Formula; System; Functional; Remark; Charge state stable throughout the band gap of amorphous InGaZnO₄ [e]
near-interface oxygen vacancy in a-Al₂O₃/a-InGaZnO₄; 5.1 Å into the amorphous Al2O3 from interface 2; TASK; "one site in one model; shallow levels aren't counted; includes a wider rearrangement of the stack; a lower structure may be missing"; 2
oxygen vacancy near the a-SiO₂/a-InGaZnO₄ interface (model 2); 5.5 Å into the amorphous InGaZnO4 from interface 2, at a site bonded to 3 Ga + 1 In; DFT-r2SCAN; "one site in one model; shallow levels aren't counted; a lower structure may be missing"; 2